Simulation summary

1. Pd<sub>2</sub>SnP [Pnma], S-on-P substitution (S<sub>P</sub>), 1 in 8: optB88-vdW electronic DOS in a window of about ±0.4 eV centered on the Fermi energy 0.333 states/eV per atom
2. Y<sub>2</sub>TaPt<sub>4</sub>Ge<sub>3</sub> [C222], Cu-on-Pt substitution (Cu<sub>Pt</sub>) (site 3 of 3), 1 in 12: PBEsol electronic DOS in a window of about ±0.4 eV centered on the Fermi energy 0.559 states/eV per atom
3. Pt<sub>11</sub>In<sub>5</sub> [P2/m], neutral vacancy on the Pt sublattice (V<sub>Pt</sub>) (site 1 of 7), 32-atom cell: HSE06 electronic DOS in a window of about ±0.4 eV centered on the Fermi energy 0.317 states/eV per atom
4. cubic NbHfBa$_{2}$O$_{6}$ [Fm-3m]: HSE06 electronic DOS in a window of about ±0.4 eV centered on the Fermi energy 0.197 states/eV per atom